First-principles data

Crystal, System, Functional, Remark, "Fermi-contact term A_iso for N-14, atom of highest spin density, q = +5 [MHz]"
O vacancy with added NH near the interface of amorphous SiO2 on amorphous InGaZnO4, "in the amorphous SiO2, 0.3 Å away from interface 1", HSE, one site in one model; the passivant doesn't stay bonded at the defect; this method missed its lab check, 10.7